Calculations on LaIrRhPt3 in Imma with SevenNet-l3i5 (machine-learned potential) yield a bulk modulus K of 186 GPa. With HLE16, we obtain for BaLi₂GeO₄ in I-42m (remark: doubtful) a directionally averaged hole effective mass (harmonic mean) of 1.614 m_0.